{"formula": "Mo2NiPt", "sg": "No. 25", "case": "1/1 superlattice", "xc": "r2SCAN", "crystal density [g/cc]": 13.09, "average nearest-neighbor distance [angstrom]": 2.675, "a-axis lattice constant [angstrom]": 2.688, "length of lattice vector b [angstrom]": 4.355, "c-axis lattice parameter [angstrom]": 4.831, "average nearest-neighbor distance around Pt (CN = 12) [angstrom]": 2.719}
{"formula": "BaPdAgBiSb", "sg": "No. 28", "case": "2/2 superlattice", "xc": "r2SCAN", "D(E) averaged from about 0.4 eV below to about 0.4 eV above EF [states/eV per atom]": 0.394}
{"formula": "HfTiCu3", "sg": "No. 99", "case": "1/1 superlattice", "xc": "LDA", "magnetic moment per atom [μ_B/atom]": 0.02}
{"formula": "TaRuGe", "sg": "No. 62", "xc": "PBEsol", "average volume per atom [A^3/atom]": 15.1}